1. cubic PbHfO3 in Pm-3m, started as Pmmm: revTPSS formation energy from the elements -2.58 eV per atom
2. InGaP2 in P4/mmm: SevenNet-0 (machine-learned potential) formation energy from the elements 0.13 eV per atom
3. NaV2O5 in Cmcm: PBE (remark: doubtful: it includes the strain energy of another functional's geometry) formation energy from the elements -2.32 eV per atom
4. Ti2S3Se, sheet: r2SCAN (remark: doubtful: it includes the strain energy of another functional's geometry) formation energy from the elements -1.45 eV per atom
5. In2GaP2Sb in P3m1: PET-MAD-S 1.6 (machine-learned potential) formation energy from the elements -0.33 eV per atom
6. In4Al2P3Sb3 in Cm: PBE+D3 (remark: doubtful: it includes the strain energy of another functional's geometry) formation energy from the elements -0.20 eV per atom
7. rhombohedral B1 Ga6 Sb7 in R3m: PBE formation energy from the elements -0.01 eV per atom
8. orthorhombic Co2 Fe2 Ni3 Pd1 in Pmm2: r2SCAN (remark: doubtful: it includes the strain energy of another functional's geometry) formation energy from the elements -0.07 eV per atom
9. monoclinic Cl1 Ta2 in C2/m: PBE (remark: doubtful: it includes the strain energy of another functional's geometry) formation energy from the elements -0.04 eV per atom
10. rhombohedral Hf1 N5 Nb2 Zr2 in R3m: WC formation energy from the elements -1.86 eV per atom
11. monoclinic ordered Sn0.5Si0.5O2 in P2: PBE (remark: doubtful: it includes the strain energy of another functional's geometry) formation energy from the elements -1.99 eV per atom
12. orthorhombic Co7 Rh1 in Amm2: PBEsol formation energy from the elements 0.03 eV per atom